When NaAg2PS4 (P-42c) is calculated with DFT-LDA, the formation enthalpy is -0.4 eV/atom. We ran DFT (PBE) on MgBeSe4 (P21/c) and found that its formation enthalpy is -0.5 eV/atom.